{"formula": "PbSiSn2", "sg": "R3m, No. 160", "xc": "PET-OMAD-S (machine-learned potential)", "formation energy [eV/atom]": 0.21}
{"formula": "CdSiN2", "sg": "P3m1, No. 156", "xc": "MS2", "remark": "doubtful: it includes the strain energy of another functional's geometry", "formation energy [eV/atom]": -0.05}
{"formula": "MgCdGe2As4", "sg": "I-4", "case": "1 + 1 superlattice", "xc": "GGA-PBE", "formation energy [eV/atom]": -0.19}
{"formula": "Hf3Ti", "sg": "P4/mmm, No. 123", "xc": "MACE-MPA-0 (machine-learned potential)", "formation energy [eV/atom]": 0.08}
{"formula": "Sn4S2SeTe", "sg": "Pm, No. 6", "xc": "PET-OMat-S (machine-learned potential)", "formation energy [eV/atom]": -0.39}
{"formula": "Bi2SeTe2", "case": "sheet", "xc": "PBE+D3(BJ)", "formation energy [eV/atom]": -0.18}
{"formula": "CoNiCu2", "sg": "P2/c", "case": "2 + 2 superlattice", "xc": "GGA-PBE", "formation energy [eV/atom]": 0.05}
{"formula": "WN", "sg": "P6_3/mmc, No. 194", "lab value": "WN (phase not stated): formation enthalpy -24 kJ/mol, or -0.124 eV/atom", "xc": "r²SCAN", "formation energy [eV/atom]": -0.28}
{"formula": "CsLuSe2", "sg": "R-3m, No. 166", "xc": "SevenNet-l3i5 (machine-learned potential)", "formation energy [eV/atom]": -1.70}
{"formula": "NbMoSe4", "sg": "Cm", "xc": "r2SCAN+D3(BJ)", "formation energy [eV/atom]": -0.86}
{"formula": "FeNiB2", "sg": "Pmn21", "xc": "SevenNet-0 (machine-learned potential)", "formation energy [eV/atom]": -0.33}
{"formula": "HgMgSe2", "sg": "P63mc", "xc": "r²SCAN", "formation energy [eV/atom]": -0.84}